Simulation summary

Within PBEsol + Kubo-Greenwood, randomly placed Cl atoms on Si sites in TiSi2 (Fddd) (2.9 per 100 lattice sites, or 4% of the Si sites, atoms at rest, averaged over directions) (remark: the extrapolation to zero broadening is over 20% unsure) is found to have a residual (zero-temperature) resistivity of 41.8 μΩ·cm and a ratio of residual resistivity ρ_0 to defect content of 15 μΩ cm per % of sites.
Within DFT (r2SCAN), an O atom (bonded to 3 Ga at 1.86 to 1.95 Å) in a-GaZnO (Ga:Zn = 5:1) (defect-free, quenched sample 7) (remark: such values missed their lab check; a learned potential made the glass) is found to have a C_Q (e²qQ/h) of ¹⁷O of 6.32 MHz and an asymmetry η_Q of the quadrupole coupling tensor of 0.67.